When the Li interstitial in monoclinic HfO2 (space group P21/c) (charge 0, spin 1/2, about C1 symmetry, nucleus: Hf with 7 O at 2.07 to 2.25 Å, 3.22 Å from the atom with the most spin) is calculated with r²SCAN on HSE06 geometries (remark: hardly checked against measurements for such a metal; this charge is never the stable one; the orbital term is left out, and may be large; the isotropic part lacks core polarization), the ¹⁷⁷Hf Fermi contact hyperfine interaction is -24.1 MHz and the ¹⁷⁷Hf anisotropic hyperfine parameter b (A∥ = a + 2b) is 4.89 MHz.